Calculated properties

Calculations on GaLuTe3 [Cmc21] with r²SCAN+D3(BJ)-ATM yield a formation energy of -0.95 eV/atom.

With optB86b-vdW, we obtain for GaAlNP [P1] (remark: doubtful: it includes the strain energy of another functional's geometry) a formation energy of -0.53 eV/atom.